Computed values

| formula | case | method | remark | electron affinity [eV] |
|---|---|---|---|---|
| GaSe | freestanding sheet, ΔL/L0 = +3% along the in-plane direction orthogonal to a shortest lattice vector, other dimensions clamped | PBE+SOC | - | 4.28 |
| HfSeTe | sheet | HSEsol | - | 4.70 |
| SnSe2 | freestanding sheet, ΔL/L0 = +2.4% along the in-plane direction orthogonal to a shortest lattice vector, other dimensions clamped | HSE06@PBE | - | 5.22 |
| As2S3 | freestanding sheet, uniaxially strained in-plane by +1%, normal to a shortest lattice vector | HSE06@PBE | - | 3.51 |
| WMoS4 | sheet | r2SCAN meta-GGA | - | 4.22 |
| HfS2 | freestanding sheet, uniaxially strained by +4% along a shortest lattice vector | GGA-PBEsol | - | 5.12 |
| GaAsP2 | freestanding sheet, uniaxial strain of +1.5% parallel to the shortest primitive vector, no Poisson relaxation | GGA-PBE | doubtful | 5.27 |
| PtTe2 | freestanding sheet, biaxially strained in plane by +4% | GGA-PBEsol | - | 4.23 |
| MoSeTe | freestanding sheet | HSE06 hybrid DFT | doubtful | 4.14 |
| NiCuO4 | freestanding sheet, biaxially strained in plane by +3% | r2SCAN meta-GGA | - | 7.93 |
| Zr2SSe3 | freestanding sheet | HSE03 | - | 5.44 |
| BeSiCS | sheet | HSE06 hybrid DFT | doubtful | 4.21 |
| ZrTe2O8 | freestanding sheet, using the ZrMo2O8 cell parameters | RPBE | - | 5.80 |
| AlBP2 | freestanding sheet | HSE06 hybrid DFT | - | 3.32 |
| BiKCl4 | freestanding sheet | GGA-PBEsol | - | 4.71 |
| GaIn3Te2Se2 | freestanding sheet, uniaxially strained in-plane by +2%, normal to a shortest lattice vector | HSE06 hybrid DFT | - | 4.04 |